crystal & space group & case & observed & method & remark & result \\
\hline
Mg8S4Se3Te & P3m1 & neutral Te interstitial, 48-atom cell, from the pure elements & - & GGA-PBE & - & defect formation energy 1.79 eV \\
ordered MoS$_{0.5}$Se$_{0.5}$Te & P3m1 & - & - & HSE & - & calculated widest gap near the Fermi level 0.511 eV; calculated gap between filled and empty levels 0.511 eV \\
Ca$_3$NbO$_4$ & Pm$\bar{3}$m & - & - & GGA-PBE & doubtful & density of states within about 0.4 eV of the Fermi level 0.390 states/eV per atom \\
InGaBi2 & P3m1 & (11-20) surface, 7.0 Å film & - & GGA-PBE & - & surface energy 0.22 J/m² \\
SnGeSi & P3m1 & In$_{Ge}$ center (next to 1 Ge and 3 Sn), 1 in 8 & - & PBE+D3(BJ) & - & substitution energy 0.66 eV \\
C & R$\bar{3}$m & atomically thin sheet, 4 layers & - & DFT-LDA & - & cleavage energy 0.15 J/m² \\
PbSnS$_2$ & P2$_1$/m & atomically thin sheet, 3 layers & - & HSE & doubtful & electron affinity 3.40 eV \\
AgCd$_2$AlTe$_4$ & Pmm2 & I$_{Te}$ center (next to 1 Ag, 1 Al and 2 Cd), 1 in 16 & - & PBE+D4 & - & density of states within about 0.4 eV of the Fermi level 0.086 states/eV per atom \\
Ge$_5$C & P$\bar{6}$2m & As$_{C}$ center, 25% As & - & DFT-LDA & doubtful & density of states within about 0.4 eV of the Fermi level 0.171 states/eV per atom \\
Sb$_2$Se$_3$ & Pnma & atomically thin sheet, 2 layers & bulk Sb2Se3 (orthorhombic, Pnma): smallest direct gap = 1.17 eV (298 K) & PBE+D3(BJ) & - & calculated smallest direct gap 0.887 eV \\
ordered Cd$_{0.6}$Zn$_{0.4}$S & Cm & (0 1 0) slab, 7.9 Å film & - & GGA-PBEsol & - & surface energy 0.43 J/m² \\
ordered MgIn$_{0.5}$Al$_{1.5}$O$_4$ & Cm & - & - & GGA-PBE & - & volume 10.7 Å³ per atom \\